reduced-density amorphous InGaZnO₄ (ρ = 4.75 g cm⁻³), O atom (bonded to 1 In, 1 Ga and 1 Zn; 3.02 Å from the defect) at interstitial H (charge -1; as H on metal; nearest metals Zn at 1.6 Å, In at 2.1 Å, Zn at 2.1 Å, Ga at 3.0 Å and In at 3.2 Å) by HSE06 on r2SCAN geometries (remark: such values missed their lab check; a learned potential made the glass; usually not the lowest form at this charge) => ¹⁷O quadrupolar coupling constant C_Q 4.13 MHz